Computed values

| formula | symmetry | case | experiment | method | remark | result |
|---|---|---|---|---|---|---|
| CdSiAs2 | R3m | (11-20) surface, 4.2 Å film | - | PBE | - | surface energy 0.19 J/m² |
| Cs2TeI6 | Fm-3m | (111) surface, 20.1 Å film | - | r2SCAN | - | electron affinity 4.26 eV |
| BiIn | - | (100)-oriented film, ~12 Å thick | - | LDA | - | calculated band gap 0.00 eV |
| β-GaS | - | 2D sheet, 4 monolayers | - | LDA | - | cleavage energy 0.14 J/m² |
| Y2Sc3N5 | R-3m | neutral N vacancy (site 2 of 3), 30-atom cell, from the pure elements | - | PET-OMat-S+D3(BJ) (machine-learned potential) | - | defect formation energy 3.58 eV |
| ordered Mg0.5Zn0.5O | - | (001)-oriented film, ~11 Å thick | - | PBEsol | - | ionization potential 4.55 eV |
| IrRu | No. 166 | - | - | PBEsol | - | density of states within about 0.2 eV of the Fermi level 0.890 states/eV per atom; mean Fermi velocity 7.059 10⁵ m/s |
| ordered TiSe0.5S0.5 | No. 44 | (100) slab, film 8.2 angstroms in thickness | - | PBEsol | - | mean distance to the nearest neighbour 2.456 Å; distance between the film's outermost nuclei 7.318 Å; shortest distance between two atoms 2.396 Å |
| PbGeSSe | Pmn21 | - | - | HSE06@PBE | doubtful: the step to a band edge, which was taken from another method's bands, may not hold here | calculated smallest direct gap 0.618 eV |
| α-OPb | No. 129 | - | formation enthalpy -219 kJ/mol (litharge, 298 K) | r2SCAN | doubtful: it includes the strain energy of another functional's geometry | energy of formation -1.28 eV per atom |
| Ge2O6Sn | No. 15 | Bi_{Sn} center, 1 in every 4 substituted | - | r2SCAN+rVV10 | - | net spin moment of the cell 1 μB; largest spin moment on one atom 0.185 μB |
| B4LaRu6Th | No. 191 | - | - | PET-MAD-S 1.6 (machine-learned potential) | - | volume 13.6 Å³ per atom |